When CuTi(PO4)2 [P1] is calculated with r²SCAN, the P–O nearest-neighbor distance is 1.48 Å, the Ti–O nearest-neighbor distance is 1.85 Å and the Cu–O nearest-neighbor distance is 1.90 Å.
When C26H18Br4CuN4O2 [P-1] is calculated with r2SCAN+rVV10, the N–Cu nearest-neighbor distance is 1.95 Å and the Cu–Br nearest-neighbor distance is 2.47 Å.
When NaMn(CN)3 [R-3] is calculated with r²SCAN, the C–N nearest-neighbor distance is 1.17 Å, the Mn–C nearest-neighbor distance is 1.93 Å, the Mn–N nearest-neighbor distance is 2.20 Å and the Na–N nearest-neighbor distance is 2.45 Å.
We ran r²SCAN on D03 Ta3W and found that its first-neighbor distance r(Ta–Ta) is 2.83 Å and its Ta–W nearest-neighbor distance is 2.83 Å.